compound & system & functional & remark & average M–O_4c bond length on the positive polar face [Å] & average q_Bader of O bound to 4 cations (P+ face) [e] \\
\hline
slab model of the orthorhombic Pca21 Hf0.5Zr0.5O2 (100) surface (free-standing, 6 cation layers) & P ∥ c, alt. Hf/Zr planes, O swapped for NH on both sides, 1 per side per 26 Å² & r²SCAN+rVV10 & not checked against measurements & 2.21 & -1.35 \\